{"compound": "CuAl", "space_group": "#12", "system": "Ni_Cu, Cu 4i site having Al as its 1NN at 2.38 Å, cell setting with β = 125°", "method": "PBEsol + defect scattering theory", "remark": "not checked against measurements", "direction-averaged residual resistivity per atomic percent in the dilute limit [μΩ cm per at.%]": 0.838}
{"compound": "Al3Y", "space_group": "#194", "system": "O_i", "method": "r2SCAN + defect scattering theory", "remark": "not checked against measurements", "direction-averaged residual resistivity per atomic percent in the dilute limit [μΩ cm per at.%]": 36.5, "Δρ0,a/c in the dilute limit [μΩ cm per at.%]": 49.5, "out-of-plane (c-axis) residual resistivity per at.%, dilute limit [μΩ cm per at.%]": 10.5}